Simulation summary

PET-OMAD-S (machine-learned potential) predicts that Sn2GeC (P-4m2) has a ΔH_mix relative to SnC (F-43m) and SnGe (F-43m) of 192.3 meV/atom.